DFT results

Pd on Ti's site in rutile TiO2 [P42/mnm] (charge +2, spin 1, about Cs symmetry, nucleus: Ti with 6 O at 1.81 to 2.14 Å, 2.14 Å from the atom with the most spin) was studied in PBEsol on HSE06 geometries (remark: not checked against measurements; a lower, rearranged state exists), where its e²qQ/h of ⁴⁷Ti equals 16.0 MHz.
The band of the O-H stretch of hydrogen-bonded OH bonded to Si (one mode per cell) at the reacting site before the step O-MoOCl3* + NH3 → O-MoOCl2(NH2)* + HCl (earlier: MoOCl4 binds at O-H and loses Cl as HCl) on α-cristobalite SiO₂(101) surface with 4.9 single silanol groups per nm² (cell area 1.6 nm²) was studied in GGA-PBEsol (remark: not checked against measurements; rough, from few k-points), where its infrared intensity per cell, sum of the two in-plane polarizations equals 920 km/mol.
Within HSE, the •Si≡Si_2O defect in the near-interface region of HfO₂/SiO₂ on (001)-oriented Si (structural model 2) (0.5 Å into the Si from interface 4, the lower (001) face of Si against SiO2, total charge 0, reaction: Si• + H2 → Si-H + H) (remark: one path at one site in one model; this method missed its lab check) is found to have a reaction energy for infinitely separated reactants and products of 0.89 eV.
Within RPBE//r2SCAN+rVV10, the ligand transfer F* + SiBr4 → Br* + SiFBr3, which hands Br to a top Li atom (originally bonded to 5 F) on (100) facet of LiF (1.18 nm² surface cell) (remark: not checked against measurements) is found to have an E_ads of the reactant prior to reaction (more negative = stronger binding) of 0.29 eV, a reaction energy from the separated reactants to the separated products of 0.02 eV, a ΔE from separated reactants to adsorbed products, prior to desorption of 0.27 eV and a desorption energy (E_des) of the gas-phase product of -0.25 eV.
Within r2SCAN+rVV10, a surface O atom (bonded to 2 La, and to W of the adsorbate; 0.2 Å above the adsorbate-free surface's top heavy atom) beside the adsorbed product of the step O-H* + WF6 → O-WF5* + HF on La₂O₃(0001) (hexagonal, hydroxylated, 10.0 OH/nm²) (adsorption density 0.83 nm⁻²) (remark: one of several forms of this termination; the surface is metastable, as it has a lower form; the product may have lower forms) is found to have a minimum bond distance r_min(O–La) of 2.54 angstrom, a maximum bond distance r_max(O–La) of 2.66 angstrom and an O–W(ads) bond length of 1.80 angstrom.
Within LC-ωPBE-D3(BJ)/SMD//B3LYP-D4, NH₃-assisted hydrolysis of the Si–O bond in Si(CH₃)(OH)₂-OSi(OH)₃ (a low-k organosilicate cluster model) in aqueous solution (3 additional explicit water molecules, 1 M etchant, associative mechanism) (remark: this method missed its lab check) is found to have a complexation free energy at 25 °C (reactant complex minus separated reactants) of 7.9 kJ mol⁻¹, a Gibbs energy of activation Δ‡G for TS1 measured from the isolated reactants (formation of the Si-O bond, 25 °C) of 68.5 kJ mol⁻¹, a Gibbs free energy change for forming the intermediate adduct from the separated reactants at 25 °C of 60.3 kJ mol⁻¹, a ΔG_TS2 relative to the free reactants (Si-O breaking, T = 25 °C) of 73.0 kJ mol⁻¹ and a relative free energy of the product complex (PC) at 25 °C, with the sum of the isolated reactants set to zero of 26.0 kJ mol⁻¹.
Within r2SCAN+rVV10, a Ga atom (in C4H12GaN2; bonded to 2 N, and to 2 O of the surface) of the adsorbed product of the step O-H* + Ga(NMe2)3 → O-Ga(NMe2)2* + HNMe2 on hydroxylated monoclinic HfO2(-111), with 2.3 terminal OH and 2.3 bridging OH per nm² (coverage 0.76 per nm²) (remark: the product may have lower forms) is found to have a minimum bond distance r_min(Ga–N) of 1.90 angstrom, a maximum bond distance r_max(Ga–N) of 1.93 angstrom, a shortest Ga–O_surf bond distance of 1.82 angstrom, a longest Ga–O(surf) bond length of 1.93 angstrom and a height z (z = 0 at the top heavy atom of the adsorbate-free surface) of 0.4 angstrom.
Within r²SCAN, In dopant on the Ge lattice site at the Shockley partial with 90° between its line and Burgers vector in germanium (Ge) [Fd3̄m] (Burgers vector 1/6⟨112⟩, line along ⟨110⟩, glide plane (111), core structure: glide set, with the double-period reconstruction, one defect per 16.1 Å of line) is found to have a d_min(In–X) in bulk, X = any neighboring atom, charge state -1 of 2.56 angstrom and a q_Löwdin(In), bulk, defect charge -1 of 0.05 e.
Within r2SCAN+rVV10, the Cr interstitial in monoclinic arsenic(III) selenide is found to have a minimum Cr–Se interatomic distance in charge state +3 of 2.54 angstrom, a minimum Cr–Se interatomic distance in charge state +2 of 2.57 angstrom, a minimum Cr–Se interatomic distance in charge state -1 of 2.46 angstrom, a minimum Cr–Se interatomic distance in charge state -2 of 2.45 angstrom and a minimum Cr–Se interatomic distance in charge state -3 of 2.45 angstrom.
An ordered monolayer of the phosphonic acid C7H9O3P (R-PO(OH)2 → RPO3H* + ½ H2, R = benzyl) on adsorbate-free TiN(100) (2-molecule cell, 3.2 molecules/nm²) was studied in rev-vdW-DF2 (remark: this kind of calculation missed its lab check; such changes were mostly too negative), where its work function change upon coating equals 0.45 eV.
a single Os adatom on Ir(111) was studied in r2SCAN+rVV10 (remark: this method missed its lab check on barriers; functionals disagree on its spin), where its surface migration energy by the hopping mechanism, easiest direction equals 0.396 eV.
polar orthorhombic HfO₂ (space group Pca2_1) with 6.25% of the cations replaced by Y and 3.12% by W (zero stress, one Hf₂₉Y₂WO₆₄ special quasirandom structure (SQS)) was studied in LDA (remark: not checked against measurements), where its a-axis lattice constant equals 5.193 angstrom, its b-axis length equals 4.992 angstrom and its unit-cell edge c equals 5.012 angstrom.
the gas-phase proton-transfer reaction BBr(OCH₃)₂ + CH₃OH → B(OCH₃)₃ + HBr was studied in ωB97M-V//ωB97X-D3(BJ), where its ΔH_r(T = 298 K) equals -54.9 kJ mol⁻¹, its ΔG of reaction at 100 °C and 1 bar equals -42.9 kJ mol⁻¹, its ΔG of reaction at 200 °C and 1 bar equals -39.5 kJ mol⁻¹, its ΔG of reaction at 300 °C and 1 bar equals -36.2 kJ mol⁻¹ and its ΔG of reaction at 400 °C and 1 bar equals -32.9 kJ mol⁻¹.
Within PBEsol with a finer k-mesh on r2SCAN+rVV10 geometries, the Mo/o-Hf₀.₅Zr₀.₅O₂/Mo stack in short circuit ((001)-oriented Pca2_1 film, (110)-oriented metal) (8 cation planes thick, ordered alloy, bcc Mo strained to fit the film, abrupt single-domain model, polarization counted from cubic fluorite, with W in place of all the outermost cations and 1 O added for each outermost cation at its top interface, at the bottom electrode) (remark: the same calculation in r2SCAN+rVV10 missed its lab check; includes any change in the interface's bonding) is found to have a ΔΦ_B for electrons (P away from electrode − P toward electrode) of 0.14 eV.
A C atom (in C2H5Ga; bonded to 2 H, C and Ga) of reacted GaEt3 (split into C2H5Ga (on Pd) and 2 × C2H5 (on Pd)) on bare Pd(111) slab (adsorption density 0.95 nm⁻²) was studied in r2SCAN ΔSCF on r2SCAN+rVV10 geometries (remark: not checked against measurements; other products may be lower), where its core-level C 1s binding-energy shift (relative to C bonded to 2 H, C and Ga in gaseous GaEt3, after adding the adsorbate-free surface's work function) equals -0.46 eV, its initial-state part of the C 1s shift (relative to C bonded to 2 H, C and Ga in gaseous GaEt3, after adding the adsorbate-free surface's work function) equals 1.69 eV and its final-state (screening) part of the C 1s shift (relative to C bonded to 2 H, C and Ga in gaseous GaEt3, after adding the adsorbate-free surface's work function) equals -2.15 eV.
The etch step (*Si)Ge(OH)3 + H2O(g) + H2O(g) → *SiH + Ge(OH)4(g) + H2O(g) (H2O breaking the last Ge-Si back bond, with a second H2O as the proton's relay; once the site has reacted with 2 H2O) on hydrogen-passivated Si₀.₅Ge₀.₅(100)-2×1 surface with a single H bonded to every dimer atom (initial coordination shell of the reacting Ge: 3 O at 1.78, 1.79 and 1.80 Å plus 1 Si at 2.40 Å, scissile bond 2.40 Å, supercell area 1.22 nm²) was studied in r2SCAN+rVV10 (remark: may include the relief of strain in an etched pit; one random arrangement of the alloy), where its outward surface dipole change per cell from before to after the step, with any gas-phase product removed equals -0.04 e Å.
Within HSE06+D3(BJ), F_O at a singly Si-coordinated O dangling-bond site near the amorphous SiO₂/1L-MoS₂ interface (distance from interface 1 into the amorphous SiO₂: 1.5 Å) (remark: one site in one model; not checked against measurements) is found to have a passivation reaction energy (negative if exothermic) exchanging atoms with F2 molecules and O2 molecules (Fermi level at mid-gap of monolayer MoS2) of -2.65 eV.
Y incorporated on the Al sublattice in titanium trialuminide (TiAl₃) [I4/mmm] (lowest-energy inequivalent site) was studied in RPBE on r2SCAN geometries (remark: not checked against measurements), where its solution energy of Y relative to bulk Y and bulk Al equals 1.34 eV.
The reaction La-O + H2 → La-H + H-O of one molecule with one La-O bond in La₂Si₂O₇ (amorphous) (representative La–O bond of 2.43 Å, attacked La 8-coordinated by O, leaving O bonded to 1 Si and 2 La at 108° and 157° to the bond, product state) was studied in r2SCAN+rVV10 (remark: a learned potential made the glass; other bonds change too; the attacked bond doesn't fully break), where its La–O distance (attacked atom to leaving atom) equals 2.70 angstrom, its La···H separation of the attacked centre and the guest molecule's attacking atom equals 2.10 angstrom, its r(attacking H···transferred H) equals 2.11 angstrom and its distance d(O–H) between the leaving and transferred atoms equals 1.00 angstrom.
Within rev-vdW-DF2//r2SCAN+rVV10, the reaction HfH2* + F* + SiH4(g) → HfH3* + SiH3F(g) at a top Hf atom (originally bonded to 6 F; already out on the surface, 6.3 Å from its lattice site) on fluorinated monoclinic HfO2(-111), with 18.3 F per nm² (in a rebuilt form of the surface, 1.31 nm² cell) (remark: not checked against measurements; includes a rearrangement of the surface; the surface has many rebuilt forms, and lower ones may exist; the surface is metastable, as it has a lower form) is found to have a reaction energy ΔE for taking up the ligand of 0.52 eV.
Within r2SCAN+rVV10, the ligand transfer F* + SiH2Cl2 → Cl* + SiH2FCl, which hands Cl to a top Ga atom (originally bonded to 3 F and 2 O) on fluorinated β-Ga₂O₃ (010) surface with an F coverage of 11.6 nm⁻² (1.37 nm² surface cell) (remark: not checked against measurements; the surface is metastable, as it has a lower form) is found to have an energy of the deepest well located, relative to the separated reactants of -1.74 eV.
Within DD-r2SCAN, As incorporated on the N sublattice neighboring Mn incorporated on the Ga sublattice in wurtzite gallium(III) nitride [P6₃mc] (lowest formation energy configuration for each q) (remark: not checked against measurements) is found to have a min eig(P_ij), elastic dipole tensor, q = +1, E_F − E_VBM = 0 (positive for expansion) of 13.0 eV, an intermediate principal double-force moment of the defect (elastic dipole, positive = expansive), charge +1, Fermi level at the top of the valence band of 19.9 eV and a largest eigenvalue of the defect force-dipole tensor at charge +1, with the Fermi level at the valence band edge (positive when the defect expands the lattice) of 27.3 eV.
Within r2SCAN+rVV10, the reaction O-H* + SnMe(NMe2)3 → O-SnMe(NMe2)2* + HNMe2 (first ligand exchange) on hydroxylated α-Al2O3(0001), with 15.3 bridging OH per nm² (1.37 nm² cell) (remark: other bonds change too) is found to have a slab HOMO energy vs. vacuum after reaction (any gas-phase product removed) of -4.84 eV, a vacuum-aligned lowest empty level of the slab after reaction and purge of any gaseous product of -0.65 eV and a Δμ_z per cell (z outward, surface after the step minus surface before, any gaseous product removed) of 0.27 e Å.
Ni incorporated on the Si sublattice in 3C-silicon carbide (3C phase, S = 3/2 center with net charge -1 e, local symmetry close to T_d) was studied in r2SCAN on HSE06 geometries, where its integrated spin density summed over all C sites equals 1.24 electrons, its integrated spin density summed over all Ni sites equals 1.54 electrons and its integrated spin density summed over all Si sites equals 0.22 electrons.